At the MACE-MPA-0 (machine-learned potential) level, InAl₂P₃ (No. 44) shows a volume of 22.5 Å³/atom.
According to PBE+D3, InGaAlAs₃ (No. 156) (remark: doubtful: it includes the strain energy of another functional's geometry) has a formation energy of -0.34 eV/atom.